{"compound": "GdTaO4 (gadolinium tantalate)", "space_group": "P2/c, no. 13", "method": "DFT-r2SCAN", "maximum local spin moment [μB]": 6.929}
{"compound": "trigonal Se", "space_group": "P3121", "system": "Ag substituting for Se, 11.1% Ag", "method": "HSE06+D3(BJ)", "remark": "doubtful: a missing or small moment may come from starting with too little spin, or none", "calculated energy of the lowest unoccupied state relative to the highest occupied state [eV]": 0.000}
{"compound": "Na2In2AsP", "space_group": "P-1", "method": "DFT-PBEsol", "bulk modulus B [GPa]": 32}
{"compound": "Ta5WMo4 (110)", "space_group": "P4/mmm, no. 123", "system": "6.8 Å thick film", "method": "EAM (force field)", "surface formation energy [J/m²]": 2.17}
{"compound": "anti-CdI2-type dititanium oxide", "space_group": "P-3m1, no. 164", "method": "DFT-r2SCAN", "unit-cell parameter a [angstrom]": 2.953, "c [angstrom]": 4.810, "observed": "a = 2.959, c = 4.845 Å (hexagonal)"}
{"compound": "YPtZnAl2", "space_group": "I4mm", "method": "DFT-PBEsol", "calculated energy band gap [eV]": 0.00}
{"compound": "Ca3Ir2B", "space_group": "C2/c, no. 15", "system": "neutral point defect V_{Ca} (3-fold site), 24-atom supercell", "method": "DFT-r2SCAN", "average outward relaxation of the first-neighbor shell around the defect [angstrom]": 0.279, "greatest distance moved by any host atom [angstrom]": 1.050}
{"compound": "YCu4Zn2 (101)", "space_group": "I4/mmm, no. 139", "system": "7.8 Å thick film", "method": "DFT-PBEsol", "E_vac − EF [eV]": 4.66}
{"compound": "Y8As4PSe3", "space_group": "R-3m", "method": "r2SCAN+D3(BJ)-ATM", "near-Fermi-level density of states (DOS, window half-width ≈ 0.4 eV) [states/eV per atom]": 0.281}
{"compound": "In4P3As", "system": "slab model of the (11-20) surface, thickness ≈ 10 Å, indexed as {110} in the underlying cubic cell, N substituted for the outermost As", "method": "r2SCAN+D4", "valence band maximum below the vacuum level [eV]": 5.24}
{"compound": "RbSnBi", "space_group": "P63mc", "system": "Pb substituting for Sn, 1 in 8", "method": "DFT-HSE06", "remark": "doubtful: it includes the strain energy of another functional's geometry", "substitutional energy [eV]": 0.00}
{"compound": "IrZn2Ge (0001)", "space_group": "P63/mmc, no. 194", "system": "4.1 Å thick film", "method": "r2SCAN+rVV10", "remark": "doubtful", "E_vac − EF [eV]": 3.63}
{"compound": "Hf2CoCuGe2 (11-20)", "space_group": "P3m1, no. 156", "system": "4.1 Å thick film", "method": "DFT-PBEsol", "surface formation energy [J/m²]": 1.98}
{"compound": "stannite-type Cu2ZnSiTe4", "system": "point defect Re_{Cu}, substituted fraction x = 1/10", "method": "MACE-MPA-0 (machine-learned potential)", "substitutional energy [eV]": 3.22}
{"compound": "SrYO2I", "space_group": "I4mm, no. 107", "method": "DFT-HSE06", "c11 [GPa]": 111.4, "c12 [GPa]": 28.00, "c13 [GPa]": 15.34, "c33 [GPa]": 49.85, "c44 [GPa]": -24.23}
{"compound": "Cu2HgGeS2Se2 (110)", "space_group": "Fmm2, no. 42", "system": "5.6 Å thick film", "method": "DFT-r2SCAN", "electron affinity (EA) [eV]": 4.63}